First-principles data

According to DFT-r2SCAN, Ge3Sn6C (R3m) has a lowest optical phonon at the zone centre (negative if imaginary) of 28.55 cm⁻¹.

According to DFT-r2SCAN, KBiSe2 (R3m) (under 3 GPa) has a lowest optical phonon at the zone centre (negative if imaginary) of 70.21 cm⁻¹, a mean electronic relative permittivity of 8.204 and a long-wavelength refractive index (mean over directions) of 2.864.

According to SevenNet-l3i5 (machine-learned potential), LaScO2 (R-3m) has a formation energy of -2.9 eV/atom.

At the AM05 level, stannite CuMn2InSe4 (-1.5% biaxial strain parallel to (001)) shows a computed smallest direct gap of 0.895 eV.

According to r2SCAN+rVV10, WSnSSe3 (Pmn21) has a lowest optical phonon at the zone centre (negative if imaginary) of 24.97 cm⁻¹.

According to MACE-MPA-0+D3(BJ) (machine-learned potential), CaN2Cl2 (C2/m) (+1.6% biaxial strain parallel to (001)) (remark: without LO-TO splitting) has a highest zone-center phonon of 2394 cm-1.

At the DFT-HSE06 level, Ga2ZnGeN4 (I-4) shows a formation energy of -0.4 eV/atom.

At the DFT-PBEsol level, ordered ZnS0.5Se0.5 (P-4m2) shows a lowest optical phonon at the zone centre (negative if imaginary) of 61.09 cm⁻¹.